Computed values

1. Ba2BiTaO6 (R-3), +1.6% biaxial strain in the (0001) plane: SevenNet-0+D3(BJ) (machine-learned potential) energy relative to the unstrained cell 5.335 meV/atom, mean in-plane stress, positive in tension 3.345 GPa
2. ordered Hf0.25Zr0.75O2 (I-42m), biaxially strained by -3.6% in the (001) plane: DFT-PBE energy relative to the unstrained cell 52.52 meV/atom, mean in-plane stress, positive in tension -21.29 GPa
3. AlBN2 (P3m1), biaxially strained by -4.5% in the (0001) plane: PET-MAD-S 1.6 (machine-learned potential) energy relative to the unstrained cell 72.64 meV/atom, mean in-plane stress, positive in tension -34.69 GPa
4. ordered In0.5Al0.5As0.5Sb0.5 (Pmm2), biaxially strained by +2.4% in the (001) plane: PW91 energy relative to the unstrained cell 7.434 meV/atom, mean in-plane stress, positive in tension 1.651 GPa
5. Ge3SSeTe (Cm), +2.25% shear deformation between [010] and [001]: PET-MAD-S 1.6 (machine-learned potential) energy relative to the unstrained cell 1.664 meV/atom, shear stress 0.921 GPa
6. Zr4Nb2CN5 (Pm), +2% biaxial strain in (100), no Poisson relaxation: SevenNet-l3i5 (machine-learned potential) energy relative to the unstrained cell 17.08 meV/atom, mean in-plane stress, positive in tension 10.91 GPa
7. Ta2O5 (Pmmn), +1.5% biaxial strain in the (001) plane: DFT-HSE06 (remark: doubtful: it includes the strain energy of another functional's geometry) energy relative to the unstrained cell 11.09 meV/atom
8. Co5Ag2Cu (P3m1), -2.25% biaxial strain in (0001), no Poisson relaxation: EAM (force field) energy relative to the unstrained cell 14.49 meV/atom, mean in-plane stress, positive in tension -8.423 GPa
9. Au4InSn (C2), +0.8% biaxial strain in the (001) plane: PET-MAD-S 1.6 (machine-learned potential) (remark: doubtful) energy relative to the unstrained cell 1.402 meV/atom, mean in-plane stress, positive in tension 1.249 GPa
10. Cs2Pt3S2Se2 (Fmm2), +1.5% uniaxial strain parallel to [100]: SevenNet-l3i5 (machine-learned potential) energy relative to the unstrained cell 0.588 meV/atom, uniaxial stress, positive in tension 0.425 GPa
11. Sr3HfTiO7 (I4mm), +1.2% uniaxial strain parallel to [100]: PET-OMAD-S (machine-learned potential) energy relative to the unstrained cell 1.532 meV/atom, uniaxial stress, positive in tension 2.959 GPa
12. half-Heusler ScNiBi, biaxially strained by -2.4% in the (001) plane: DFT-PBEsol energy relative to the unstrained cell 16.02 meV/atom, mean in-plane stress, positive in tension -5.586 GPa
13. Pb2FeNbO6 (P4/mmm), +1.6% biaxial strain in the (001) plane, other dimensions held: DFT-PBEsol (remark: doubtful) energy relative to the unstrained cell 6.717 meV/atom, mean in-plane stress, positive in tension 5.693 GPa
14. Zr4Co7Ge6 (Im-3m), biaxially strained by +1.6% in the (001) plane: PET-OMat-S (machine-learned potential) energy relative to the unstrained cell 6.578 meV/atom, mean in-plane stress, positive in tension 4.468 GPa
15. YSc2InN4 (I-4m2), biaxially strained by -0.75% in the (001) plane: optB88-vdW energy relative to the unstrained cell 1.565 meV/atom, mean in-plane stress, positive in tension -2.669 GPa
16. ScCuS2 (P3m1), -2.4% uniaxial strain parallel to [0001]: MACE-MPA-0 (machine-learned potential) energy relative to the unstrained cell 4.135 meV/atom, uniaxial stress, positive in tension -3.020 GPa